crystal	symmetry	case	theory	remark	result
MgIr3Si7	R-3c	-	DFT-r2SCAN	without LO-TO splitting	maximum zone-center phonon frequency (no LO-TO splitting) 443 cm^-1
Ag2Se	Pnma	electrons	HSE06 with spin–orbit coupling	-	Seebeck coefficient (1e+18 cm⁻³ doping, 600 K) -70 μV/K; Seebeck coefficient (1e+19 cm⁻³ doping, 600 K) -196 μV/K; Seebeck coefficient (1e+20 cm⁻³ doping, 600 K) -85 μV/K